* Sr₂MnFeO₆ (space group P4/mmm): OFR2 D(E) averaged from about 0.4 eV below to about 0.4 eV above EF 0.219 states/eV per atom, spin polarisation of the electronic states near the Fermi level 3.04 %, largest local spin magnetic moment μ_spin 2.918 μ_B
* γ-molybdenum monocarbide, Sr replacing Mo, 1 out of 18: r2SCAN D(E) averaged from about 0.4 eV below to about 0.4 eV above EF 0.376 states/eV per atom
* ScPdCuSn (space group F-43m), neutral Pd antisite on the Cu site, 32-site supercell: PBEsol D(E) averaged from about 0.4 eV below to about 0.4 eV above EF 0.389 states/eV per atom
* EuCo₂P₂ (space group I4/mmm), Ni replacing Co, 1 out of 10: r2SCAN (remark: doubtful: it relaxed to a cell whose proportions differ from the given one's by over 8%) D(E) averaged from about 0.4 eV below to about 0.4 eV above EF 0.976 states/eV per atom, spin polarisation of the electronic states near the Fermi level 56.34 %, net spin magnetic moment per cell 41.47 μ_B, largest local spin magnetic moment μ_spin 6.791 μ_B
* Pd₂AuSi₄ (space group R-3m), Ge replacing Si (7-fold site), 1 out of 28: r2SCAN+SOC D(E) averaged from about 0.4 eV below to about 0.4 eV above EF 0.290 states/eV per atom
* Ba₂UCoO₆ (space group Fm-3m): HSE06 (remark: doubtful) D(E) averaged from about 0.4 eV below to about 0.4 eV above EF 0.362 states/eV per atom, spin polarisation of the electronic states near the Fermi level -100 %
* SnNi₂Se₃ (space group P-3m1): r2SCAN-L D(E) averaged from about 0.4 eV below to about 0.4 eV above EF 0.549 states/eV per atom
* In₆Al₂N₅P₃ (space group Cm): r2SCAN D(E) averaged from about 0.4 eV below to about 0.4 eV above EF 0.028 states/eV per atom